Compound, Symmetry, Case, Functional, Remark, Result
niobium gallium carbide MAX phase, -, "substitutional Fe impurity at the Ga site, 12.5% Fe doping", PBEsol, doubtful, total spin moment m_s of the cell 2.413 μ_B
K2CaBr4, -, "(100) film, about 12 Å thick (on the ordered crystal's own axes), with Cl for the outermost Br", HSE06, -, CBM depth below vacuum 1.35 eV
Al2 Cu2 Zn1, P2/c, "substitutional Ga impurity at the Zn site, 1/6 substitution", HSE06, doubtful: it includes the strain energy of another functional's geometry, substitution energy E_sub -0.13 eV
Ni2 Si4 Ti3, C2/m, "substitutional Fe impurity at the Ni site, 1/8 substitution", LDA, doubtful: it includes the strain energy of another functional's geometry, substitution energy E_sub 0.40 eV